First-principles data

r2SCAN run on In7Ge25Se68 glass (remark: a learned potential made the glass) finished: εs = 9.65
r2SCAN run on 70.3SnO2·21.6WO3·8.1Ga2O3 glass (remark: a learned potential made the glass) finished: εs = 13.7
r2SCAN run on amorphous La66Mg18Hf11Zr5 oxide (remark: a learned potential made the glass) finished: εs = 25.2
r2SCAN run on Ge40Te37S23 glass (remark: a learned potential made the glass) finished: εs = 22.7
r2SCAN run on Si46C18N8H28 glass (ρ = 2.464 g/cm³) (remark: a learned potential made the glass) finished: εs = 11.9
r2SCAN run on Si28Te58Se14 glass (remark: a learned potential made the glass) finished: εs = 11.1
r2SCAN run on 36.1B2O3·42.2CaO·21.8SiO2 glass (remark: a learned potential made the glass) finished: εs = 6.76
r2SCAN run on amorphous Ti61Nb16Ta5Te18 oxide (remark: a learned potential made the glass) finished: εs = 25.4